r²SCAN shifted to the HSE06 gap + spin-orbit coupling run on PaBaPO2 [P4mm, tetragonal] finished: refractive index at long wavelengths = 2.59, electronic permittivity = 6.69, refractive index at 589 nm = 2.98, birefringence at long wavelengths = 0.505, birefringence at 589 nm = 0.794, onset of direct absorption at 1 per μm = 2.21 eV
r2SCAN run on Al6Ru5Mg [Immm, orthorhombic] finished: unscreened plasma energy of free electrons = 3.76 eV, least unscreened plasma energy over polarisations = 3.03 eV, lowest plasmon = 22.08 eV, sunlight absorbed by an opaque piece = 48 %, daylight through a 10 nm film = 27 %, width of hyperbolic range = 0.00 eV
r2SCAN run on Ir5Mg2GeB2 [P4/mbm, tetragonal] finished: states at the Fermi level per eV per atom of its element (Ir 5d) = 0.14, states at the Fermi level per eV per atom of its element (Ge 4s) = 0.010, states at the Fermi level per eV per atom of its element (Ge 4p) = 0.070, states at the Fermi level per eV per atom of its element (B 2p) = 0.063
r²SCAN+U run on SnMn3O8 [P6_3mc, hexagonal] finished: nearest neighbours (Mn–O) = 1.90 Å, nearest neighbours (Sn–O) = 2.02 Å